Simulation summary

- F on O's site in amorphous In-Ga-Zn oxide (In:Ga:Zn = 3:2:1), mean over sites: HSE (remark: a learned potential made the glass; not checked against measurements; some of the neutral vacancies are shallow in r2SCAN, and may ionise in a larger cell) Fermi level, counted upwards from the conduction band minimum, at which the ion takes two electrons and parts into a neutral O vacancy and a distant ion (charge +1) 0.70 eV
- w-aluminum nitride, point defect Ir_Al, charge -2, spin 1, about C3v symmetry, nucleus: Al with 4 N at 1.82 to 1.91 Å, 3.48 Å from the atom with the most spin, mean of 3 alike: HSE (remark: the isotropic part lacks core polarization) isotropic component of the aluminum-27 hyperfine interaction -2.55 MHz, ²⁷Al anisotropic hyperfine constant b (A∥ = a + 2b) 0.32 MHz